Computed values

| Formula | Case | Functional | Remark | Result |
|---|---|---|---|---|
| GaEt3 adsorbed on amorphous InGaZnO4 with 6.9 OH per nm² | 0.86 intact molecules per nm² | HSE06-D3//r2SCAN+rVV10 | not checked against measurements; one small patch, and a learned potential made the glass; the surface is metastable, as it has a lower form | adsorption energy, negative when adsorption is favourable -1.56 eV |
| SOCl2 adsorbed on Ru(0001), with a quarter layer of O in hcp hollows (2×2) | coverage 0.99 per nm², intact | r2SCAN+rVV10 | at best metastable, as a reacted form is lower in r2SCAN+rVV10 | shortest O-Ru bond length between adsorbate and surface 2.22 angstrom; largest change in d(S–O) from the free to the adsorbed molecule 0.047 angstrom; largest change in d(S–Cl) from the free to the adsorbed molecule -0.019 angstrom |
| amorphous SiO2 surface with an OH density of 4.1 nm⁻² | reaction O-[C4H12NSi]* + Hf(OtBu)4 → O-Hf(OtBu)3* + [C4H12NSi]OtBu (Hf(OtBu)4 = tetrakis(tert-butoxo)hafnium) at a full inhibitor layer of bis(dimethylamino)dimethylsilane (bound by SiMe2(NMe2)2 + H* → SiC4H12N* + C2H7N; 2.1 per nm²), 1.45 nm² supercell, gas pressure 10 Pa | transition-state theory on optB88-vdW//r2SCAN+rVV10 | not checked against measurements; crowded by its periodic images; one patch of a glass that a learned potential made; the slab has a lower form; with estimated vibrations | log10(net TOF / s⁻¹) at 150 °C, without competing reactions -27.8; log10(net TOF / s⁻¹) at 250 °C, without competing reactions -23.7; log10(net TOF / s⁻¹) at 350 °C, without competing reactions -20.8 |
| clean Si(001)-(2×1) apart from the reaction site | reaction AsH2* → AsH* + H* (decomposition of an adsorbed fragment; the group's H moves to a surface Si atom that is two bonds from its site, and its As atom bonds to a surface Si atom that is two bonds from its site) at the two atoms of one dimer (Si-AsH2 and Si-H), A = 2.36 nm² per surface cell | r2SCAN+rVV10 | a bare dimer is flat rather than buckled in some state; its electronic state is in doubt | zero-point correction to ΔE_rxn 0.02 eV |
| amorphous HfO2 surface with an OH density of 6.7 nm⁻² | pentanenitrile adsorbed, A = 1.19 nm² per cell | r2SCAN+rVV10 | not checked against measurements; one patch of a glass that a learned potential made | E_ads of the molecule (negative = bound) -1.18 eV |
| breaking of the Si-O bond in a cluster model of SiO2, Si(OH)3-OSi(OH)3, on reaction with F⁻ in the aqueous phase | 1 M etchant, 3 more waters treated explicitly, associative channel | r2SCAN-D4/SMD//B3LYP-D4 | this method missed its lab check; the change with temperature is unreliable | log10 k (Eyring, per bond, k in s⁻¹, 80 °C, 1 M etchant) 4.2 |
| pristine α-Al2O3(0001) | etch step NF3(g) → F (on 1 Al) + NF2 (on 1 O) (NF3 breaking its N-F bond), surface area of 1.37 nm² per cell | rev-vdW-DF2//r2SCAN+rVV10 | not checked against measurements; a lower path may exist | intrinsic activation energy (relative to the adsorbed reactant) 0.30 eV; E_TS relative to the separated reactants -0.16 eV; activation energy of the reverse reaction 1.60 eV; max_(i<j) (E_j − E_i) along the reaction path 0.30 eV |
| OH adsorbed on Mo(321) | - | optB88-vdW//rev-vdW-DF2 | the same calculation in rev-vdW-DF2 missed its lab check | E_f (vs. H2O(g), H2(g)) -1.86 eV |